SG4 gives the Sn$_\text{Sb}$ defect (site 2 of 2) in Sc$_{4}$AsSb$_{3}$ (Cmmm) (1 out of 12) (remark: doubtful: it includes the strain energy of another functional's geometry) a ΔE$_{sub}$ of 1.03 eV.

DFT-PBEsol predicts that the Sn$_\text{Al}$ defect in Ca$_{2}$MgAl$_{3}$ (R$\bar{3}$m) (1 out of 24) has a ΔE$_{sub}$ of -0.55 eV.

DFT-HSE06 predicts that P substituting for Ru in Ba2LaRuO6 (P-1) (1 in 4) (remark: not the ground state) has a ΔE$_{sub}$ of -2.86 eV.

PET-OMat-S (machine-learned potential) gives the Pb$_\text{Hf}$ defect (site 2 of 2) in Hf$_{3}$Ta$_{2}$NbC$_{6}$ (P$\bar{3}$m1) (1 out of 9) a ΔE$_{sub}$ of 8.44 eV.

SevenNet-0 (machine-learned potential) gives the Zr$_\text{Y}$ defect (site 1 of 2) in Y$_{3}$C (Immm) (1 out of 27) a ΔE$_{sub}$ of 0.10 eV.

DFT-r2SCAN gives the Ni$_\text{Rh}$ defect in Mg$_{2}$RhSn (P6$_{3}$/mmc) (1 out of 8) a ΔE$_{sub}$ of 0.85 eV.

DFT-PBEsol gives the Si$_\text{Al}$ defect in Pt$_{2}$CuAl (P4/mmm) (1 out of 8) a ΔE$_{sub}$ of 0.97 eV.

DFT-PBEsol gives the Ga$_\text{In}$ defect in Hf$_{2}$TiInC (P2/m) (1 out of 6) (remark: doubtful: it relaxed to a cell whose proportions differ from the given one's by over 8%) a ΔE$_{sub}$ of -0.39 eV.

SOGGA gives the Al$_\text{Ni}$ defect in ZrNiSi (P4/nmm) (1 out of 8) a ΔE$_{sub}$ of 0.57 eV.

DFT-r2SCAN predicts that the Cu$_\text{Zn}$ defect in Mg$_{2}$ZnS$_{2}$Se (Cmc2$_{1}$) (1 out of 8) has a ΔE$_{sub}$ of 2.07 eV.

DFT-HSE06 predicts that the N$_\text{O}$ defect (site 2 of 4) in Ti$_{3}$SnO$_{8}$ (P2) (1 out of 32) has a ΔE$_{sub}$ of 5.14 eV.

r2SCAN+D3(BJ) gives the Ge$_\text{Ga}$ defect (next to 2 As and 2 P) in Ga$_{3}$Al$_{4}$PAs$_{6}$ (Cm) (1 out of 6) (remark: doubtful: it includes the strain energy of another functional's geometry) a ΔE$_{sub}$ of 1.74 eV.

DFT-r2SCAN predicts that the Os$_\text{Fe}$ defect in ε-iron monosilicide (P2$_{1}$3) (1 out of 16) has a ΔE$_{sub}$ of 0.02 eV.

r2SCAN+D3(BJ) gives the In$_\text{Si}$ defect (site 2 of 2) in MgBeSi$_{2}$As$_{4}$ (I$\bar{4}$) (1 out of 10) a ΔE$_{sub}$ of 0.33 eV.

DFT-r2SCAN gives the B$_\text{N}$ defect (next to 1 Hf and 5 Ti) in HfTi$_{3}$N$_{4}$ (I4/mmm) (1 out of 16) a ΔE$_{sub}$ of 2.37 eV.

DFT-PBEsol predicts that Si substituting for Ga (5-fold site) in La2ZnGa3Al4 (P-4m2) (1 in 12) has a ΔE$_{sub}$ of 0.30 eV.

DFT-r2SCAN gives the Ge$_\text{Al}$ defect in AgCd$_{2}$AlS$_{4}$ (I$\bar{4}$2m) (1 out of 4) a ΔE$_{sub}$ of 3.37 eV.

DFT-HSE06 gives the F$_\text{O}$ defect (site 2 of 2) in ZnCr$_{2}$SnO$_{6}$ (R3) (1 out of 24) (remark: doubtful: it includes the strain energy of another functional's geometry) a ΔE$_{sub}$ of 1.00 eV.

DFT-r2SCAN predicts that Ta substituting for Nb (site 2 of 2) in Nb2TiSiC4 (P3m1) (1 in 8) has a ΔE$_{sub}$ of -0.16 eV.

DFT-PBEsol predicts that the I$_\text{Cl}$ defect in CsClF$_{2}$ (R$\bar{3}$m) (1 out of 8) has a ΔE$_{sub}$ of -0.88 eV.

PET-OMat-S (machine-learned potential) predicts that Te substituting for Ge in thortveitite-type Sc2Ge2O7 (C2/m) (1 in 6) has a ΔE$_{sub}$ of 3.40 eV.

DFT-PBEsol gives the Sb$_\text{Ge}$ defect in Sc$_{3}$GeTe$_{2}$ (C2/c) (1 out of 6) a ΔE$_{sub}$ of -0.14 eV.

r2SCAN+rVV10 gives the Ga$_\text{Si}$ defect (site 2 of 2) in ZrTiPt$_{2}$Si$_{2}$ (P$\bar{4}$m2) (1 out of 8) a ΔE$_{sub}$ of 0.69 eV.

DFT-HSE06 predicts that P substituting for S (site 3 of 3) in Zn5S3Te2 (R3m) (1 in 12) (remark: doubtful: it includes the strain energy of another functional's geometry) has a ΔE$_{sub}$ of 1.87 eV.

DFT-r2SCAN gives the Zr$_\text{Sc}$ defect in Sc$_{3}$Pt$_{3}$CuGe$_{2}$ (P31m) (1 out of 9) a ΔE$_{sub}$ of 0.29 eV.

DFT-HSE06 predicts that the Nb$_\text{Sn}$ defect in hexagonal Ti$_{3}$Sn (1 out of 6) has a ΔE$_{sub}$ of 1.76 eV.

PET-OMat-S (machine-learned potential) predicts that the Co$_\text{Cu}$ defect in LaNi$_{3}$Cu$_{2}$ (P6/mmm) (1 out of 12) has a ΔE$_{sub}$ of 0.35 eV.

PET-OMat-S (machine-learned potential) gives the Co$_\text{Pt}$ defect (site 2 of 4) in Ca$_{2}$HfPt$_{7}$P$_{3}$ (F222) (1 out of 14) a ΔE$_{sub}$ of 0.85 eV.

DFT (LDA) predicts that Cu substituting for Ir in Mg4IrZn (I4/mcm) (1 in 8) (remark: doubtful: it includes the strain energy of another functional's geometry) has a ΔE$_{sub}$ of 1.20 eV.

DFT-PBEsol predicts that N substituting for O (site 1 of 2) in NaCoNi2O6 (C2/m) (1 in 30) has a ΔE$_{sub}$ of 3.14 eV.

DFT-PBEsol gives the N$_\text{Ge}$ defect in lonsdaleite germanium (1 out of 48) (remark: doubtful) a ΔE$_{sub}$ of 1.87 eV.

r2SCAN+SOC predicts that the Ta$_\text{Hf}$ defect (8-fold site) in Hf$_{5}$In$_{3}$ (P6$_{3}$/mcm) (1 out of 20) (remark: doubtful: it includes the strain energy of another functional's geometry) has a ΔE$_{sub}$ of 0.34 eV.